r2SCAN meta-GGA predicts that the (231) surface of Ta4W in I4/m has a work function of 4.2 eV.